compound; symmetry; case; method; remark; result
HoOF; R-3m; (0001) surface, 6.3 Å film; DFT-PBEsol; -; E_vac − E_CBM 4.80 eV
YIrAl4Si2; P4/mmm; -; DFT-r2SCAN; -; "length of lattice vector a 4.166 angstrom; c-axis length 8.141 angstrom"
La2Ir3CuAl4; C222; -; DFT-HSE06; -; DOS within ~0.4 eV of E_F 0.549 states/eV per atom
CaLaCuSe2Te; Cmcm; substitutional Cl impurity at the Te site (Cl_Te), on 1 of 6 sublattice sites; DFT-r2SCAN; -; energy of substitution -0.07 eV
Ta4MoC4 (100); I4/m; 3.5 Å thick layer; DFT-PBEsol; -; specific surface energy 3.15 J m-2
Mg3BN3 (magnesium boronitride); P63/m; (0001) face, 8.9 Å thick layer; DFT-HSE06; -; "average nearest-neighbour interatomic distance 1.744 angstrom; extent of the slab's atomic coordinates along the surface normal 6.992 angstrom; minimum atomic pair distance r_min 1.498 angstrom"
L12 VIr3; -; substitutional Pd impurity at the Ir site (Pd_Ir), on 1 of 24 sublattice sites; TM; -; DOS within ~0.4 eV of E_F 0.644 states/eV per atom
orthorhombic iron tetraboride (001); -; 6.0 Å thick layer; DFT-r2SCAN; doubtful: it includes the strain energy of another functional's geometry; specific surface energy 2.60 J m-2
Fr2PdSe2; Immm; substitutional As impurity at the Se site (As_Se), on 1 of 14 sublattice sites; r2SCAN+D3(BJ)-ATM; -; "total spin magnetic moment of the cell 1 μ_B; maximum atom-resolved spin moment 0.314 μ_B"
dittmarite-type KH2NiPO5 (100); -; 11.0 Å thick layer; DFT-HSE06; -; ionization potential 6.69 eV
BaPtIn3 (100); P4/nmm; 9.6 Å thick layer; DFT-HSE06; -; work function φ 3.55 eV
CsLiCdO2; C2/m; neutral Cd vacancy defect (Vac_Cd), supercell size: 30 atoms, reference: pure elements; DFT-r2SCAN; -; E_form 4.21 eV